Computed values

Compound	Symmetry	System	Theory	Remark	Result
4H-silicon carbide	P6_3mc	Zn substituting for Si (Zn_Si), polytype: 4H, site: Si (hexagonal), charge: -1, unpaired electrons: 1	HSE06	its small supercell probably lowers the symmetry; rough, as its electronic state depends on the k-points	4th shortest Zn–C interatomic distance 2.06 Å; bond-stretching force constant k between Zn and its 4th closest C atom 4.3 eV/Å²
amorphous SiO2 with a surface OH density of 4.1 nm⁻²	-	band of the N-C stretch of CH2 bonded to C and N (mixed with the C-C stretch of CH3 bonded to C; 2 modes per cell) at the reacting site after the step O-H* + Hf(NEtMe)4 → O-Hf(NEtMe)3* + HNEtMe, cell covering 1.5 square nanometres	rev-vdW-DF2	such values missed their lab check in r2SCAN+rVV10; one small patch, and a learned potential made the glass; the product may have lower forms	mean harmonic wavenumber weighted by IR intensity 861 cm⁻¹
amorphous InGaZnO4 (cooled at 270 K/ps)	-	Ga atom (neighbours O at 1.84 and 1.84 Å; H at 1.66 Å; nearest metal Zn at 2.71 Å; 1.34 Å from the defect) with the most spin in its sphere at an O vacancy holding one H (charge 0; as H on metal; the missing O was bonded to 1 In, 1 Ga and 1 Zn; nearest metals Ga at 1.3 Å, Zn at 2.2 Å, In at 2.3 Å, In at 3.1 Å and Ga at 3.5 Å)	r2SCAN	a learned potential made the glass; it may ionize in a larger cell; this form is never the stable one in HSE06	s-like net spin within the atom's PAW radius 0.079 electrons; p-orbital spin population in the atom's PAW sphere 0.100 electrons; d-projected spin population within the atomic PAW sphere 0.009 electrons
diamond cubic silicon	Fd-3m	Al–Te defect pair (Al_Si–Te_Si), total spin moment of 0 μB in the +1 charge state and 1 μB in the 0 charge state	HSE06 + one-dimensional multiphonon theory	depends on the cell's size; other routes probably dominate; near or past the s-wave limit, so it only shows fast capture; such values missed their lab check badly, and real capture can be far faster	σn(T = 300 K) for direct multiphonon capture of an electron at a defect of charge +1 2.8e-13 cm²; σn(T = 150 K) for direct multiphonon capture of an electron at a defect of charge +1 3.5e-13 cm²; σn(T = 450 K) for direct multiphonon capture of an electron at a defect of charge +1 2.5e-13 cm²; Cn (300 K, direct multiphonon capture, defect charge q = +1 before capture) 5.8e-06 cm³/s; activation energy of the electron capture cross-section near 300 K, charge state +1 -0.01 eV
amorphous In-Ga oxide (In:Ga = 2:1)	-	O atom (of a hydroxyl; neighbours Ga at 1.90 Å (which has 5 O), In at 2.19 Å (5 O); H at 0.981 Å; 0.98 Å from the defect) at interstitial H (charge -1; as a hydroxyl; nearest metals Ga at 2.3 Å, Ga at 2.4 Å, In at 2.6 Å, In at 2.8 Å and Ga at 3.0 Å)	r2SCAN	such values missed their lab check; a learned potential made the glass; it may ionize in a larger cell; metals trap two of the electrons, and in HSE06 such forms are almost never as stable as charge +1; includes a lasting rearrangement of the glass	nuclear quadrupole coupling constant C_Q of ¹⁷O -5.46 MHz; asymmetry parameter η of the electric field gradient tensor 0.79
gaseous Ru(PhEt)(C4H6)	-	name: (butadiene)(ethylbenzene)ruthenium	binary-encounter-Bethe (BEB) theory on G0W0 levels//ωB97X-D3(BJ)	not checked against measurements	total ionisation cross section σ_ion for 8 eV electrons 0.518 Å²; total ionisation cross section σ_ion for 10 eV electrons 2.30 Å²; total ionisation cross section σ_ion for 12 eV electrons 4.52 Å²; total ionisation cross section σ_ion for 15 eV electrons 9.13 Å²; total ionisation cross section σ_ion for 20 eV electrons 17.5 Å²; total ionisation cross section σ_ion for 30 eV electrons 29.2 Å²
amorphous gallium-zinc oxide (1:5 Ga:Zn)	-	Zn atom (bonded to 4 O at 1.93 to 1.99 Å) (the higher in coupling of 2 such), undefected host, quenched structure no. 4	LAK on r2SCAN geometries	such values missed their lab check; a learned potential made the glass	electric quadrupole interaction constant C_Q(⁶⁷Zn) 22.4 MHz
amorphous gallium-zinc oxide (5:1 Ga:Zn)	-	Ga atom (bonded to 5 O; 3.54 Å from the defect) at interstitial H (charge +1; as a hydroxyl; nearest metals Ga at 2.4 Å, Ga at 2.4 Å, Ga at 2.8 Å, Zn at 2.9 Å and Ga at 3.0 Å)	r2SCAN	such values missed their lab check; a learned potential made the glass	⁷¹Ga C_Q -16.1 MHz; asymmetry parameter η of the electric field gradient tensor 0.55